Crystal	Space group	observed	Functional	ΔEf [eV/atom]
Cu2HgSnTe3Se	Cm	-	HSEsol	-0.28
tetragonal Ba3Lu2O6	I4/mmm	-	PBEsol	-3.07
monoclinic LaSeS	P2_1/c	-	r2SCAN+rVV10	-2.13
hexagonal ThPtGa	P-62m	-	r2SCAN	-1.14
Sc5Ge2Te2	Cmce	-	PBEsol	-1.06
orthorhombic NbMo3	Immm	-	r2SCAN	-0.09
Bi4Ta2O11	P-1	-	r2SCANh	-2.08
tetragonal CaPd4P2	P4_2/mnm	-	r2SCAN	-0.79
tetragonal Ba2InO3I	P4/nmm	-	r2SCAN	-2.38
olivine-type Mg2SnSe4	-	-	HSE06	-0.98
orthorhombic Na2SiO3	Cmc2_1	formation enthalpy -1518 kJ/mol (orthorhombic, 298 K)	r2SCAN	-2.56
orthorhombic SrSn3Se4	Cmmm	-	r2SCAN	-0.87
LaPtGeSi	Cmcm	-	r2SCAN	-1.11
TiAs2	Pnnm	-	r2SCAN	-0.69
monoclinic Na2PtS3	C2/m	-	r2SCAN+rVV10	-0.88
tetragonal CuGa3Sb2Te2	P-4m2	-	HSEsol	-0.31
trigonal Ca3Ga3SbSi2O14	P321	-	r2SCANh	-2.71
monoclinic RhSnS	P2_1/c	-	r2SCAN+rVV10	-0.64
Ba5Al6O14	Cmc21	-	r2SCAN	-3.19
MgCd2Te3	Imm2	-	r2SCAN+rVV10	-0.69
tetragonal Ag4Au3Ga	I4/mmm	-	r2SCAN+rVV10	-0.07
orthorhombic YSe5	Cmcm	-	r2SCAN+D4	-0.74
PbSc4Te3	I4/mmm	-	r2SCAN	-1.13
BaTe2	I4/mcm	-	r2SCAN	-1.43